Computed values

* orthorhombic InAl2Sb3 (Imm2, #44), carriers: electrons: PBEsol, with the gap widened to HSE06's high-frequency dielectric constant with the band gap corrected to the HSE06 value 11.1, static relative permittivity ε_r with the bandgap opened to match HSE06 12.6
* monoclinic BeP2 (P2_1/c, #14), carriers: electrons: PBEsol, with the gap widened to HSE06's high-frequency dielectric constant with the band gap corrected to the HSE06 value 8.3, static relative permittivity ε_r with the bandgap opened to match HSE06 8.5
* hexagonal antiperovskite Ba3BiN, carriers: holes: PBEsol, with the gap widened to HSE06's high-frequency dielectric constant with the band gap corrected to the HSE06 value 10.4, static relative permittivity ε_r with the bandgap opened to match HSE06 38.3